First-principles data

## InSb₂Se₃ (space group P1̄)
r2SCAN+rVV10 results
magnetic moment: 0.00 μB per atom

## inverse Heusler Mn₂CoSi
the RPA on formation and cohesion (on r2SCAN's orbitals) results
RPA cohesive energy: 3.67 eV atom⁻¹